Calculated properties

WC-type NbN [P-6m2], -1% uniaxial strain along [11-20]
functional: HSE06
strain energy per atom: 1.961 meV per atom
uniaxial stress σ (positive in tension): -5.850 GPa

Cs2KAuF6 [Fm-3m]
functional: HSE06
remark: doubtful: a missing or small moment may come from starting with too little spin, or none
lowest zone-center optical phonon frequency (negative if imaginary): -2276 1/cm